First-principles data

With HSE06 on r2SCAN geometries, we obtain for a Ga atom (with a share of the trapped electrons; neighbours O at 1.81, 1.93 and 1.95 Å; nearest metal Ga at 2.42 Å; 1.34 Å from the defect) at an O vacancy (charge 0; the missing O was bonded to 3 Ga; nearest metals Ga at 1.3 Å, Ga at 1.8 Å, Ga at 1.9 Å, Ga at 3.2 Å and Ga at 3.4 Å) in amorphous Ga2O3 (remark: such values missed their lab check; a learned potential made the glass; includes a lasting rearrangement of the glass) a ⁷¹Ga quadrupolar coupling constant C_Q of -27.5 MHz and an electric field gradient asymmetry parameter of 0.33.

With LAK on r2SCAN geometries, we obtain for a Ga atom (bonded to 4 O; 3.91 Å from the defect) at an O vacancy (charge 0; the missing O was bonded to 2 In, 1 Ga and 1 Zn; nearest metals Ga at 1.5 Å, Zn at 1.8 Å, In at 2.0 Å, In at 2.5 Å and Zn at 3.3 Å) in amorphous InGaZnO4 (cooled at 3 K/ps) (remark: such values missed their lab check; a learned potential made the glass) a ⁷¹Ga quadrupolar coupling constant C_Q of -21.1 MHz.

With HSE06 on r2SCAN geometries, we obtain for a Ga atom (bonded to 4 O; 3.82 Å from the defect) at an O vacancy holding two H (charge +2; as one H on metal and a hydroxyl; the missing O was bonded to 1 In, 1 Ga and 2 Zn; nearest metals Ga at 1.7 Å, Zn at 2.1 Å, Zn at 2.3 Å, In at 2.8 Å and Ga at 3.5 Å) in amorphous mixed oxide of indium, gallium and zinc in the atomic proportions 1:3:2 (remark: such values missed their lab check; a learned potential made the glass) a ⁷¹Ga quadrupolar coupling constant C_Q of 14.2 MHz.

With LAK on r2SCAN geometries, we obtain for a Ga atom (bonded to 4 O at 1.81 to 1.92 Å) in amorphous mixed oxide of indium, gallium and zinc in the atomic proportions 2:2:1 (defect-free, melt-quenched sample 2) (remark: such values missed their lab check; a learned potential made the glass) a ⁷¹Ga quadrupolar coupling constant C_Q of 15.5 MHz.